| Crystal | Space group | Case | Theory | Remark | Result |
|---|---|---|---|---|---|
| full-Heusler Co2VSi | - | - | PBE | - | formation energy from the elements -0.4 eV/atom |
| NaMgP | P63mc | - | r2SCAN | - | cell volume per atom 25 A^3/atom |
| Sr3Hf3Al2C2 | P-4m2 | - | r2SCAN | doubtful: it includes the strain energy of another functional's geometry | formation energy from the elements 0.0 eV/atom |
| Sn5Si3 | #156 | +1.5% biaxial strain in (0001), no Poisson relaxation | PBEsol | - | average DOS within approximately ±0.2 eV of the Fermi level 0.144 states/eV per atom; E_strained − E_unstrained 4.034 meV/atom; average in-plane stress (tensile positive) 1.605 GPa |